First-principles data

At the MACE-MPA-0 (machine-learned potential) level, trigonal Al3NiCoIr in No. 156 shows a lowest optical phonon frequency at Γ (imaginary shown as negative) of 139.2 cm^-1.
According to AM05, a sheet of PbO (+0.5% biaxial strain in its plane) has a lowest optical phonon frequency at Γ (imaginary shown as negative) of 78.44 cm^-1.
At the MACE-MPA-0 (machine-learned potential) level, monoclinic Al2GaInSe6 in No. 8 shows a lowest optical phonon frequency at Γ (imaginary shown as negative) of 37.24 cm^-1.
According to GFN1-xTB (tight binding), hexagonal germanium carbide in No. 194 (at 0.5 GPa) (remark: doubtful: it relaxed to a cell whose proportions differ from the given one's by over 8%) has a lowest optical phonon frequency at Γ (imaginary shown as negative) of 23.08 cm^-1.
At the PET-MAD-S 1.6 (machine-learned potential) level, Cd2HgSTe2 in P3m1 shows a lowest optical phonon frequency at Γ (imaginary shown as negative) of 21.40 cm^-1.
At the MACE-MPA-0 (machine-learned potential) level, cubic Be4TeS7 in No. 216 shows a lowest optical phonon frequency at Γ (imaginary shown as negative) of -67.03 cm^-1.
According to SevenNet-0 (machine-learned potential), ScNbFe4 in F-43m has a lowest optical phonon frequency at Γ (imaginary shown as negative) of 104.8 cm^-1.
At the DFT-PBE level, CaF2-type cobalt disilicide (at 6 GPa) shows a lowest optical phonon frequency at Γ (imaginary shown as negative) of 345.2 cm^-1.
At the DFT-r2SCAN level, a sheet of aluminum antimonide shows a lowest optical phonon frequency at Γ (imaginary shown as negative) of 58.28 cm^-1.
According to MACE-MPA-0 (machine-learned potential), tetragonal IrTaBa2O6 in No. 123 has a lowest optical phonon frequency at Γ (imaginary shown as negative) of 65.02 cm^-1.
At the PET-OMat-S (machine-learned potential) level, rhombohedral Li2GeMoO6 in No. 148 shows a lowest optical phonon frequency at Γ (imaginary shown as negative) of 80.53 cm^-1.
According to DFT-PBEsol, half-Heusler SnPtTh has a lowest optical phonon frequency at Γ (imaginary shown as negative) of 113.1 cm^-1 and a Δn (n_e − n_o) of 0.000.
At the PET-OMat-S (machine-learned potential) level, hexagonal InAgAu2 in No. 187 shows a lowest optical phonon frequency at Γ (imaginary shown as negative) of 75.11 cm^-1.
At the PBE+D3(BJ) level, rhombohedral antimony selenide in No. 166 shows a lowest optical phonon frequency at Γ (imaginary shown as negative) of 54.54 cm^-1.
According to DFT-PBE, orthorhombic SnHfO4 in No. 65 has a lowest optical phonon frequency at Γ (imaginary shown as negative) of 117.2 cm^-1, a mean clamped-ion dielectric constant of 4.527 and a direction-averaged n(0) of 2.128.
According to PET-OMat-S (machine-learned potential), rhombohedral Al8BGe5 in No. 166 has a lowest optical phonon frequency at Γ (imaginary shown as negative) of 22.69 cm^-1.
According to DFT (LDA), a sheet of ScInSTe2 (-1% biaxial strain in its plane) has a lowest optical phonon frequency at Γ (imaginary shown as negative) of 27.65 cm^-1.
At the PET-OMat-S (machine-learned potential) level, orthorhombic GaInScN3 in No. 44 shows a lowest optical phonon frequency at Γ (imaginary shown as negative) of 114.5 cm^-1.
According to MACE-MPA-0 (machine-learned potential), orthorhombic Sn2ScKO6 in No. 38 has a lowest optical phonon frequency at Γ (imaginary shown as negative) of 57.39 cm^-1.
According to PBE+D4, trigonal AlIn2NSb2 in No. 156 has a lowest optical phonon frequency at Γ (imaginary shown as negative) of 25.45 cm^-1.
According to SevenNet-l3i5 (machine-learned potential), monoclinic Ni3RuGeSi3 in No. 6 has a lowest optical phonon frequency at Γ (imaginary shown as negative) of 126.6 cm^-1.
According to PET-OMat-S (machine-learned potential), tetragonal Pd2GeSi in No. 123 has a lowest optical phonon frequency at Γ (imaginary shown as negative) of 54.66 cm^-1.
At the PET-OMat-S (machine-learned potential) level, ZnAl2Se4 in I-4 (-2% uniaxial strain along [001]) shows a lowest optical phonon frequency at Γ (imaginary shown as negative) of 79.58 cm^-1.
At the DFT-PBEsol level, CuPt-ordered GaInSb2 shows a lowest optical phonon frequency at Γ (imaginary shown as negative) of 34.73 cm^-1.
According to MACE-MPA-0 (machine-learned potential), HfCrTiN3 in P3m1 (remark: not the ground state) has a lowest optical phonon frequency at Γ (imaginary shown as negative) of 96.16 cm^-1.
At the DFT-PBEsol level, tetragonal Ti2LaKO6 in No. 123 (started as Cm) shows a lowest optical phonon frequency at Γ (imaginary shown as negative) of 40.60 cm^-1, a mean clamped-ion dielectric constant of 6.465, a direction-averaged n(0) of 2.543 and a Δn (n_e − n_o) of 0.006.
According to DFT-PBEsol, monoclinic Al2In4P3N3 in No. 8 has a lowest optical phonon frequency at Γ (imaginary shown as negative) of 57.72 cm^-1.
According to revPBE, orthorhombic TaBiCa2O6 in No. 25 has a lowest optical phonon frequency at Γ (imaginary shown as negative) of -138.8 cm^-1.
At the DFT-PBE level, hexagonal SiSn in No. 186 shows a lowest optical phonon frequency at Γ (imaginary shown as negative) of 47.47 cm^-1.
At the MACE-MPA-0 (machine-learned potential) level, monoclinic ZrHfSe2Te2 in No. 10 (remark: doubtful: it relaxed to a cell whose proportions differ from the given one's by over 8%) shows a lowest optical phonon frequency at Γ (imaginary shown as negative) of 45.54 cm^-1.
At the DFT-PBEsol level, rhombohedral CdSiN2 in No. 160 (+1% biaxial strain in the (0001) plane, other dimensions held) shows a lowest optical phonon frequency at Γ (imaginary shown as negative) of 117.5 cm^-1.
At the DFT (LDA) level, wurtzite copper(I) chloride in No. 186 (-3% biaxial strain in the (0001) plane) shows a lowest optical phonon frequency at Γ (imaginary shown as negative) of 33.64 cm^-1.